Simulation summary

Ba₃CrN₃ (P6₃/m) by r2SCAN meta-GGA => formation energy -0.9 eV per atom
Ir₄Sc₅Si₁₀ (P4/mbm) by r2SCAN meta-GGA => formation energy -0.9 eV per atom